{"compound": "ordered NbAs0.5P0.5", "space_group": "Imm2", "method": "PBE", "remark": "doubtful: it includes the strain energy of another functional's geometry", "formation energy [eV per atom]": -0.8}
{"compound": "ordered Zr0.5Hf0.5C", "space_group": "R-3m", "system": "(10-10) face, 4.7 Å thick", "method": "r2SCAN", "density of states within about 0.2 eV of the Fermi level [states/eV per atom]": 0.859}
{"compound": "YOCl", "space_group": "P4/nmm", "system": "(101) face, 6.6 Å thick", "method": "LDA", "ionization energy [eV]": 6.7}
{"compound": "thallium indium telluride (TlInTe5)", "space_group": "I-4", "method": "PBEsol+SOC", "remark": "doubtful: it includes the strain energy of another functional's geometry", "energy of mixing from In2Te5 and Tl2Te5 in the I4/m structure [meV/atom]": 1.368}
{"compound": "ZrSiC2", "space_group": "P3m1", "system": "(11-20) face, 5.0 Å thick", "method": "r2SCAN+SOC", "work function [eV]": 3.6}
{"compound": "Zn5S2Se2Te", "space_group": "R3m", "system": "(11-20) surface, 4.0 Å film", "method": "PBEsol", "calculated band gap [eV]": 2.7}
{"compound": "SnGeS2", "space_group": "P21/m", "system": "sheet, 2 layers", "method": "r2SCAN", "ionization energy [eV]": 4.9}
{"compound": "Ti2HfCN2", "space_group": "I4/mmm", "system": "(110) surface, 8.9 Å film", "method": "PBE", "mean distance to the nearest neighbour [Å]": 2.088, "distance between the film's outermost nuclei [Å]": 6.837, "shortest distance between two atoms [Å]": 1.976}
{"compound": "ordered Hf0.5Zr0.5S2", "space_group": "C2/m", "system": "ultrathin sheet, number of layers: 1", "method": "r2SCAN+D3(BJ)", "calculated smallest direct gap [eV]": 1.554}
{"compound": "palladium platinum germanide (Pd4Pt2Ge3)", "space_group": "Amm2", "method": "rSCAN", "remark": "doubtful: it includes the strain energy of another functional's geometry", "formation energy [eV per atom]": -0.5}
{"compound": "PtS2", "system": "sheet", "method": "HSE06@PBE", "ionization energy [eV]": 7.0}
{"compound": "zirconium tantalum carbide (ZrTaC2)", "space_group": "R-3m", "method": "PBEsol", "formation energy [eV per atom]": -0.9}